{"formula": "MoSSe", "case": "2D sheet", "xc": "DFT-LDA", "remark": "doubtful", "electron affinity (EA) [eV]": 3.86}
{"formula": "tetragonal barium peroxide", "xc": "HSE06@PBE", "calculated bandgap [eV]": 3.89}